DFT results

[DD-PBE0 on HSE06 geometries] low quartz (SiO2), C replacing O, charge 0, spin 1, about C1 symmetry, nucleus: O with 2 Si at 1.60 to 1.61 Å, 2.77 Å from the atom with the most spin: isotropic ¹⁷O hyperfine constant A_iso = -5.35 MHz, anisotropic part b of the ¹⁷O hyperfine interaction (A∥ = a_iso + 2b) = -1.49 MHz, ¹⁷O NQCC = -5.13 MHz, site spin magnetisation (Voronoi-cell integration) = 0.020 electrons
[PBEsol on HSE06 geometries] monoclinic HfO2 [P2_1/c, No. 14], Mn replacing Hf, charge -1, spin 2, about C1 symmetry, nucleus: O with 1 Mn at 1.88 Å and 2 Hf at 2.05 to 2.12 Å, 1.88 Å from the atom with the most spin: isotropic ¹⁷O hyperfine constant A_iso = 0.62 MHz, anisotropic part b of the ¹⁷O hyperfine interaction (A∥ = a_iso + 2b) = 2.04 MHz, ¹⁷O NQCC = -3.10 MHz, site spin magnetisation (Voronoi-cell integration) = 0.040 electrons